Simulation summary

α-Al2O3 (R-3c), Ge on Al's site, charge +1 | r2SCAN (remark: such values missed their lab check, which had only other elements) | Al 2p EB(defective) − EB(pristine) in the initial-state picture for an atom 2.7 Å from the defect centre: 0.54 eV | ΔEB(Al 2p) relative to the perfect crystal (initial state, mean of 3 atoms 2.8 Å from the defect centre): 0.46 eV | ΔEB(Al 2p) relative to the perfect crystal (initial state, mean of 2 atoms 3.3 Å from the defect centre): 0.40 eV